The vacancy-hydrogen pair (Vac(Ge)–H(i)) in diamond-cubic Ge (Fd-3m) (net spin 1 μB at charge -2 and 0 μB at charge -3) was studied in DD-r2SCAN (remark: less sure for a partly filled level), where its transition level above valence band (-2/-3) equals 0.59 eV and its transition level below conduction band (-2/-3) equals 0.11 eV.
Within r2SCAN+rVV10+SOC, a vacancy of P beside a vacancy of P in the same plane in free-standing monolayer phosphorene (remark: such values missed their lab check) is found to have a transition level above valence band (0/-1) of 1.40 eV, a transition level below conduction band (0/-1) of -0.37 eV and a transition level relative to the vacuum level (0/-1) of -3.80 eV.